Simulation summary

* CsKBr2 [P-3m1], -0.75% equibiaxial strain in (0001): GGA-PBEsol lowest zone-centre optic mode frequency (negative when imaginary) 53.50 1/cm, direction-averaged optical dielectric constant 2.683
* Zr3TiPt4Si4 [Pm], -1% equibiaxial strain in (001): GGA-PBEsol atomic volume 15.5 Å^3/atom
* B2 MgAg [Pm-3m], +3% uniaxial strain along [110]: EAM (force field) lowest zone-centre optic mode frequency (negative when imaginary) 216.0 1/cm
* Na2HgF4 [I4/mmm], at 2 GPa: revPBE+D3 computed band-gap energy 1.90 eV